Simulation summary

When LiCuO<sub>2</sub> [C2/m, #12] is calculated with HSEsol, the net magnetization is 0.0 μB per atom.
When LaNi<sub>2</sub>Ir<sub>3</sub> [P6/mmm, #191] is calculated with GGA-PBEsol, the net magnetization is 0.0 μB per atom.
We ran r²SCAN on NaCaP [F-43m, #216] and found that its net magnetization is 0.0 μB per atom.
We ran HSE on YIn<sub>2</sub>(BO<sub>3</sub>)<sub>3</sub> [P-3c1, #165] and found that its net magnetization is 0.0 μB per atom.
When Mo<sub>2</sub>N<sub>3</sub> [P6<sub>3</sub>/mmc, #194] is calculated with r²SCAN+rVV10, the net magnetization is 0.0 μB per atom.
When CsSc2Hf2N5 [R-3m] is calculated with r²SCAN, the net magnetization is 0.0 μB per atom.
We ran r²SCAN on LaYSiO₄Te [Pbcm] and found that its net magnetization is 0.0 μB per atom.
When Ba7V4O17 [R-3m] is calculated with r²SCAN, the net magnetization is 0.0 μB per atom.
When LiAlTa2Nb2O12 [C2/m] is calculated with r²SCAN, the net magnetization is 0.0 μB per atom.
When BaO<sub>6</sub> [P4<sub>1</sub>2<sub>1</sub>2, #92] is calculated with r²SCAN, the net magnetization is 0.0 μB per atom.
We ran r²SCAN+rVV10 on Tl<sub>2</sub>CuVSe<sub>4</sub> [P2/c, #13] and found that its net magnetization is 0.0 μB per atom.
We ran r²SCAN on Sr2La2O5 [R-3m] and found that its net magnetization is 0.0 μB per atom.
When Ti<sub>2</sub>RuAl [Pmma, #51] is calculated with GGA-PBEsol, the net magnetization is 0.0 μB per atom.
When PbSnTa<sub>2</sub>S<sub>4</sub> [P3m1, #156] is calculated with r²SCAN+rVV10, the net magnetization is 0.0 μB per atom.
We ran r²SCAN on Hf<sub>4</sub>P<sub>3</sub>N<sub>2</sub> [P6<sub>3</sub>/mmc, #194] and found that its net magnetization is 0.0 μB per atom.
We ran r²SCAN+rVV10 on Bi<sub>3</sub>Sb<sub>2</sub>Br<sub>2</sub>F<sub>13</sub> [Cc, #9] and found that its net magnetization is 0.0 μB per atom.
When Pd<sub>8</sub>Zn<sub>2</sub>Se [P4/mmm, #123] is calculated with r²SCAN, the net magnetization is 0.0 μB per atom.
When Na<sub>3</sub>Ga<sub>4</sub>Nb<sub>3</sub>N<sub>10</sub> [P3m1, #156] is calculated with r²SCAN, the net magnetization is 0.0 μB per atom.
We ran r²SCAN on NaZn<sub>6</sub>Mo<sub>16</sub>TcO<sub>56</sub> [P1, #1] (remark: the magnetic order is undecided) and found that its net magnetization is 0.1 μB per atom.
We ran r²SCAN+U on Mg<sub>3</sub>RhW<sub>4</sub>O<sub>16</sub> [P-1, #2] and found that its net magnetization is 0.0 μB per atom.
When LiMgZnInO<sub>4</sub> [I-4m2, #119] is calculated with r²SCAN, the net magnetization is 0.0 μB per atom.
When Ti4NiAg4 [I4/mmm] is calculated with r²SCAN (remark: the magnetic order is undecided), the net magnetization is 0.0 μB per atom.
We ran r²SCAN+rVV10 on Rb<sub>3</sub>BiO<sub>3</sub> [P2<sub>1</sub>3, #198] and found that its net magnetization is 0.0 μB per atom.
We ran r²SCAN on LiSi<sub>2</sub>N<sub>3</sub> [Cc, #9] and found that its net magnetization is 0.0 μB per atom.
We ran r²SCAN+rVV10 on MgZn2Be3Te6 [Pna21] and found that its net magnetization is 0.0 μB per atom.
When Pd<sub>6</sub>Cu<sub>2</sub>AsS [P2, #3] is calculated with HSE, the net magnetization is 0.0 μB per atom.
We ran r²SCAN+U on LaCu<sub>3</sub>Ti<sub>4</sub>O<sub>12</sub> [Im-3, #204] (remark: the magnetic order is undecided) and found that its net magnetization is 0.1 μB per atom.
When Ni<sub>13</sub>Pd<sub>4</sub>Zn<sub>2</sub>In<sub>5</sub>N<sub>4</sub> [P4/mmm, #123] is calculated with r²SCAN, the net magnetization is 0.0 μB per atom.
We ran r²SCAN+rVV10 on AcO [P3m1, #156] and found that its net magnetization is 0.0 μB per atom.
We ran r²SCAN on YHfNi2 [Amm2] and found that its net magnetization is 0.0 μB per atom.
When RbNa2Pd3P2 [R-3m] is calculated with r²SCAN, the net magnetization is 0.0 μB per atom.
When Nb<sub>2</sub>Co<sub>2</sub>AlSb [P-4m2, #115] is calculated with r²SCAN, the net magnetization is 0.0 μB per atom.